First-principles data

PBEsol ΔSCF on HSE06 geometries run on Si(001)–SiO2 interface, Si atom (bonded to 3 Si at 2.35 to 2.45 Å; 0.0 Å from the defect's centre; 0.5 Å into the Si from the interface) at a Si dangling bond (backed by three Si) (charge -1; 0.5 Å into the Si from the interface) in a stack (remark: atoms' shifts narrowly missed their lab check; one small model of the interface; the frozen core made Si's shifts 12% too large in test molecules) finished: Si 2p core-level shift relative to the same atom in the defect-free structure = -1.26 eV, initial-state contribution to the Si 2p core-level shift relative to the same atom without the defect = -1.02 eV, screening part of the defect-induced Si 2p core-level shift (same atom, with vs. without the defect) = -0.24 eV